Simulation summary

(benzene)(1,3-cyclohexadiene)ruthenium adsorbed on amorphous SiO2 with 4.1 F per nm², 0.69 intact molecules per nm² by r2SCAN+rVV10 (remark: one small patch, and a learned potential made the glass; the surface is metastable, as it has a lower form) => shortest nonbonded distance from adsorbate H to surface O 2.49 Å, largest change in Ru-C bond length on adsorption 0.011 Å